First-principles data

amorphous InGaZnO4 (cooled at 3 K/ps), Zn atom (neighbours O at 1.96, 2.01, 2.07, 2.15 and 2.16 Å; nearest metal Ga at 2.71 Å; 2.9 Å from the defect) at interstitial H (charge +1; as a hydroxyl; nearest metals In at 2.6 Å, Zn at 2.6 Å, In at 2.6 Å, Ga at 2.7 Å and Zn at 2.9 Å) by DFT (r2SCAN) (remark: such values missed their lab check; a learned potential made the glass; includes a lasting rearrangement of the glass) => C_Q (e²qQ/h) of ⁶⁷Zn 27.7 MHz, EFG tensor asymmetry 0.26